DFT results

formula, space group, theory, remark, energy of mixing from Ta3Si3C5 and Ta3Al3C5 in the Cm structure [meV/atom]
AlTa3Si2C5, No. 8, DFT (PBEsol), doubtful: the cell and its end members may not have kept one structure, 68.26
Al2Ta3SiC5, No. 1, revTPSS, doubtful: it includes the strain energy of another functional's geometry, 58.15